Formula, System, Functional, Remark, Result
the gas-phase dissociative ionization e⁻ + NbF5(thf) → NbF5⁺ + THF + 2 e⁻, thf: tetrahydrofuran, B2GP-PLYP-D3(BJ)//ωB97X-D3(BJ), not checked against measurements, thermodynamic threshold (T = 0 K) 14.48 eV
regular Si-O bond near the a-Al2O3/a-SiO2 interface, "0.4 Å into the amorphous Al2O3 from interface 1, total charge 0, reaction: among the atoms of Si-O + a free H atom, a step that breaks Al-O, Al-O and Al-O and forms Al-O and O-H", r²SCAN + harmonic transition-state theory, "one path at one site in one model; a more direct path may be much lower; only H's modes are counted, with one too many at the saddle; no tunnelling; not checked against measurements", factor by which the forward reaction is faster with hydrogen than with deuterium at 125 °C 0.7; factor by which the forward reaction is faster with hydrogen than with deuterium at 400 °C 0.9; deuterium kinetic isotope effect (kH/kD) for the backward reaction at 125 °C 3.7; deuterium kinetic isotope effect (kH/kD) for the backward reaction at 400 °C 2.0
"AlN(0001), with three F for every four top Al atoms", "Si atom (in ClH2Si; bonded to 2 H and Cl, and to F of the surface) of reacted SiH2Cl2 (split into ClH2Si (on Al and F) and Cl (on Al)), coverage 1.00 per nm²", r²SCAN ΔSCF on r²SCAN+rVV10 geometries, "its lab check passed, but had no case like this; the slab has an unscreened polarization field; the slab's own field lowers the top's lines by roughly 0.55 eV against the substrate's; other products may be lower", "EB(Si 2p3/2) (adsorbate-free surface E_vac = 0, calibrated to one experimental line) 109.82 eV"
reaction 6 AlH3(N(CH3)3)(g) + 1/3 Ru3(CO)12(g) → RuAl6(s) + 6 N(CH3)3(g) + 4 CO(g) + 9 H2(g), -, ωB97M(2) with measured sublimation enthalpies and rev-vdW-DF2's formation energy of the solid, the same calculation in ωB97M-V missed its lab check, ΔH_rxn(298 K) 1.32 eV